Q: What does LAK on r2SCAN geometries give for an In atom (bonded to 5 O; to 6 O without the defect; 2.62 Å from the defect) at an O vacancy (charge +2; the missing O was bonded to 1 In, 1 Ga and 1 Zn; nearest metals In at 2.6 Å, Zn at 2.7 Å, Zn at 2.8 Å, Ga at 2.9 Å and In at 3.1 Å) in amorphous InGaZnO4 (cooled at 270 K/ps) (remark: such values missed their lab check, which had only other elements; a learned potential made the glass; includes a lasting rearrangement of the glass)?
A: The quadrupole coupling C_Q of ¹¹⁵In is 297 MHz.